Task: estimate the LDA result for the (001) surface of CsLiPbSe2 [C2/m] (9.8 Å film).
Answer: calculated smallest direct gap 1.519 eV

Q: What does HSE06 give for the point defect V(La) (q = 0) (site 1 of 3) in La₃InO₃ [C2/m] (28-atom cell, from the pure elements) (remark: doubtful: it includes the strain energy of another functional's geometry)?
A: The defect formation energy is 3.01 eV.

Task: estimate the r2SCAN+rVV10 result for a (100)-oriented NbMo₄ surface [I4/m] (10.6 Å film).
Answer: work function 4.27 eV

Task: estimate the PBEsol result for the point defect V(Ga) (q = 0) (4-fold site) in Ba₂Zn₄Ga₃Si [P4̄m2] (30-atom cell, from the pure elements).
Answer: defect formation energy 0.68 eV

Task: estimate the r2SCAN result for the point defect V(Al) (q = 0) (4-fold site) in ordered SrZn₂In₀.₅Al₁.₅ [P4̄m2] (30-atom cell, from the pure elements).
Answer: defect formation energy 1.32 eV

Q: What does HSE06 give for Mn₃FeB₂C₂ [Pm]?
A: The calculated band gap is 0.00 eV.

Q: What does r2SCAN give for a (010)-oriented RhCoCuAl₃ surface [Amm2] (4.1 Å film)?
A: The calculated band gap is 0.00 eV.

Q: What does PBEsol give for Ti₂Mo₃Si₃ [Ibam]?
A: The lowest optical phonon at the zone centre (negative if imaginary) is 128.9 cm⁻¹.

Task: estimate the r2SCAN result for N substituting for C (next to 3 Ta and 3 Ti) in TaTi2C3 [P-3m1] (1 in 12).
Answer: density of states within about 0.4 eV of the Fermi level 0.254 states/eV per atom

Task: estimate the HSE06 result for the point defect Br(Cl) in NaO₂Cl [C2/c] (1 in 6).
Answer: substitution energy 0.23 eV

Q: What does SevenNet-0 (machine-learned potential) give for the point defect V(In) (q = 0) (site 2 of 5) in In₅AlAs₄Sb₂ [P3m1] (36-atom cell, from the pure elements)?
A: The defect formation energy is 2.14 eV.

Task: estimate the r2SCAN result for TiNb₂Ru₆Al₃ [C2/m].
Answer: lattice constant a 7.493 Å, lattice constant b 12.98 Å and lattice constant c 4.328 Å